triclinic BaAg₂MnO₆ (space group P1̄) | r2SCAN | mass density: 5.76 g/cm3 | decomposition energy ΔEd (compound minus competing phases): 67 meV atom⁻¹ | atomisation energy per atom: 4.12 eV/atom
monoclinic ZnZrTe₃ (space group C2/m) | r2SCAN+rVV10 | mass density: 5.86 g/cm3 | decomposition energy ΔEd (compound minus competing phases): 85 meV atom⁻¹ | atomisation energy per atom: 3.80 eV/atom
NaLi2Ti3H3F18 (space group P1) | r2SCAN | mass density: 2.59 g/cm3 | decomposition energy ΔEd (compound minus competing phases): 40 meV atom⁻¹ | atomisation energy per atom: 4.61 eV/atom
cubic Ag₂ZnIn (space group Fm3̄m) | r2SCAN+rVV10 | mass density: 9.45 g/cm3 | decomposition energy ΔEd (compound minus competing phases): 78 meV atom⁻¹ | atomisation energy per atom: 2.65 eV/atom | DOS at the Fermi level: 0.19 per eV per atom